When Mg3CrN4 (No. 31) is calculated with r2SCAN, the strongest IR peak position is 710 cm^-1, the integrated intensity of the strongest infrared absorption band is 2281 km/mol, the total infrared absorption intensity is 8605 km/mol and the largest ωLO among the polar modes is 905 cm^-1. We ran r2SCAN on Na2Mo2O5(SeO3)2 (No. 15) and found that its strongest IR peak position is 581 cm^-1, its integrated intensity of the strongest infrared absorption band is 4240 km/mol, its total infrared absorption intensity is 14437 km/mol and its largest ωLO among the polar modes is 991 cm^-1. We ran r2SCAN and HSE06 on Rb3CoO2 (No. 62) and found that its strongest IR peak position is 720 cm^-1, its integrated intensity of the strongest infrared absorption band is 558 km/mol, its total infrared absorption intensity is 1528 km/mol and its largest ωLO among the polar modes is 762 cm^-1. We ran r2SCAN on Al3O3N (Pnma) and found that its strongest IR peak position is 458 cm^-1, its integrated intensity of the strongest infrared absorption band is 1025 km/mol, its total infrared absorption intensity is 6280 km/mol and its largest ωLO among the polar modes is 994 cm^-1. When BaBiO(BO3) (Pnma) is calculated with r2SCAN, the strongest IR peak position is 1300 cm^-1, the integrated intensity of the strongest infrared absorption band is 1681 km/mol, the total infrared absorption intensity is 4970 km/mol and the largest ωLO among the polar modes is 1372 cm^-1. We ran r2SCAN on davanite (K2TiSi6O15) and found that its strongest IR peak position is 961 cm^-1, its integrated intensity of the strongest infrared absorption band is 3702 km/mol, its total infrared absorption intensity is 21578 km/mol and its largest ωLO among the polar modes is 1218 cm^-1. We ran r2SCAN+rVV10 and r2SCAN on paraelectric SbSI and found that its strongest IR peak position is 31 cm^-1, its integrated intensity of the strongest infrared absorption band is 520 km/mol, its total infrared absorption intensity is 1283 km/mol and its largest ωLO among the polar modes is 331 cm^-1. When BiMg2VO6 (No. 62) is calculated with r2SCAN, the strongest IR peak position is 757 cm^-1, the integrated intensity of the strongest infrared absorption band is 1272 km/mol, the total infrared absorption intensity is 7326 km/mol and the largest ωLO among the polar modes is 970 cm^-1. We ran r2SCAN+rVV10 and r2SCAN on Cu2WTe4 (P-42m) and found that its strongest IR peak position is 241 cm^-1, its integrated intensity of the strongest infrared absorption band is 99.6 km/mol, its total infrared absorption intensity is 157 km/mol and its largest ωLO among the polar modes is 249 cm^-1. When MnAl2Sb2(PO4)6 (No. 148) is calculated with r2SCAN+U and HSE06, the strongest IR peak position is 1012 cm^-1, the integrated intensity of the strongest infrared absorption band is 8653 km/mol, the total infrared absorption intensity is 28713 km/mol and the largest ωLO among the polar modes is 1347 cm^-1. We ran r2SCAN on Ag3PO4 (No. 15) and found that its strongest IR peak position is 969 cm^-1, its integrated intensity of the strongest infrared absorption band is 1021 km/mol, its total infrared absorption intensity is 3854 km/mol and its largest ωLO among the polar modes is 1028 cm^-1. When Y2O2Te (No. 139) is calculated with r2SCAN, the strongest IR peak position is 370 cm^-1, the integrated intensity of the strongest infrared absorption band is 2786 km/mol, the total infrared absorption intensity is 4384 km/mol and the largest ωLO among the polar modes is 566 cm^-1.